Calculated properties

According to r2SCAN, the (In_Si–Cr_i) defect complex in c-elemental silicon (N↑ − N↓ equivalent to 4 μB at q = +1 and 5 μB at q = 0) (remark: such barriers missed their lab check, and real ones can be far lower) has an E_b (Marcus), electron capture, q = +1 of 1.00 eV and a Marcus activation energy for hole capture by the defect in charge state 0 of 0.06 eV. According to HSE06, K_Ga in monoclinic gallium sesquioxide (Ga site type: 6 × O at mean 2.00 Å, spin polarization 0 μB at q = 0 and 1 μB at q = -1) (remark: a lower electronic state was found; one charge is never the lowest (negative U); from an extrapolated curve; such barriers missed their lab check, and real ones can be far lower) has an E_b (Marcus), electron capture, q = 0 of 0.06 eV. According to DD-r²SCAN, a vacancy of N in BN (F-43m) (net spin 0 μB at charge +1 and 1 μB at charge 0) (remark: such barriers missed their lab check, and real ones can be far lower) has an E_b (Marcus), electron capture, q = +1 of 0.14 eV. According to HSE06, the (B_Si–Si_N) defect complex in beta-trisilicon tetranitride (N site type: 3 × Si at mean 1.73 Å, spin polarization 1 μB at q = +1 and 0 μB at q = 0) (remark: the same atoms are lower as another defect; such barriers missed their lab check, and real ones can be far lower) has an E_b (Marcus), electron capture, q = +1 of 2.40 eV, a classical barrier for hole capture at charge state 0 (configuration-coordinate diagram) of 0.20 eV and a Marcus activation energy for hole capture by the defect in charge state 0 of 0.12 eV. At the r2SCAN level, C on O's site next to interstitial H in HfZrO4 (Pc) (on the O site with 1 Hf + 2 Zr neighbours at a mean 2.11 Å, net spin 0 μB at charge +1 and 1 μB at charge 0) (remark: a lower electronic state was found; one charge is never the lowest (negative U); the carrier changes its orbital on the way; one vibration describes it poorly; the host also self-traps holes; from an extrapolated curve; such barriers missed their lab check, and real ones can be far lower) shows a Marcus activation energy for hole capture by the defect in charge state 0 of 0.01 eV. At the r2SCAN level, the (Li_Ga–Mg_Ga) defect complex in wurtzite gallium mononitride (P63mc) (N↑ − N↓ equivalent to 2 μB at q = -1 and 1 μB at q = -2) (remark: the pair isn't bound at some charges; such barriers missed their lab check, and real ones can be far lower) shows a Marcus activation energy for hole capture by the defect in charge state -2 of 0.13 eV. According to DD-r²SCAN, C_O in hexagonal lanthanum sesquioxide (P-3m1) (net magnetization 1 μB (q = +3), 2 μB (q = +2), metastable geometry for q = +2) (remark: one charge is never the lowest (negative U); the host also self-traps holes; such barriers missed their lab check, and real ones can be far lower) has a Marcus activation energy for hole capture by the defect in charge state +2 of 2.27 eV. At the HSE06 level, Mn_Al in wurtzite aluminium nitride (P63mc) (N↑ − N↓ equivalent to 3 μB at q = +1 and 4 μB at q = 0) (remark: such barriers missed their lab check, and real ones can be far lower) shows a Marcus activation energy for hole capture by the defect in charge state 0 of 0.09 eV. At the r2SCAN level, Cr_Al in zinc-blende aluminium arsenide (F-43m) (N↑ − N↓ equivalent to 3 μB at q = 0 and 4 μB at q = -1) (remark: such barriers missed their lab check, and real ones can be far lower) shows an E_b (Marcus), electron capture, q = 0 of 0.49 eV and a Marcus activation energy for hole capture by the defect in charge state -1 of 1.11 eV. According to HSE06, Re_Ti in rutile titanium(IV) oxide (P42/mnm) (net magnetization 2 μB (q = +1), 3 μB (q = 0), metastable geometry for q = +1) (remark: the carrier changes its orbital on the way; depends on the cell's size; such barriers missed their lab check, and real ones can be far lower) has an E_b (Marcus), electron capture, q = +1 of 0.02 eV. According to HSE06, a vacancy of Al in rhombohedral LaAlO3 (R-3c) (net spin 1 μB at charge 0 and 0 μB at charge -1) (remark: the same atoms are lower as another defect; one charge is never the lowest (negative U); from an extrapolated curve; such barriers missed their lab check, and real ones can be far lower) has an E_b (Marcus), electron capture, q = 0 of 1.38 eV, a classical barrier for hole capture at charge state -1 (configuration-coordinate diagram) of 0.01 eV and a Marcus activation energy for hole capture by the defect in charge state -1 of 0.02 eV.